First-principles data

| crystal | system | functional | remark | result |
|---|---|---|---|---|
| an In dangling bond (backed by two As and one O) near the interface of Al2O3 on In-terminated InAs(001) | 0.5 Å into the InAs from interface 2, the lower cation-terminated (001) face of InAs against Al2O3, Fermi level at the VBM of InAs, against H2 molecules | HISS | one site in one model; a nearby site is lower; a lower state of another sort isn't counted; not checked against measurements | formation energy relative to the H-passivated site (q = +1) -0.85 eV |
| B* on Rh(211) with 10.3 pre-adsorbed B* per nm² | in-plane cell area 1.07 nm² | rev-vdW-DF2 | - | shortest bond between an B atom of the adsorbate and an B atom of the surface 1.71 angstrom; minimum adsorbate–surface B–Rh distance 2.12 angstrom |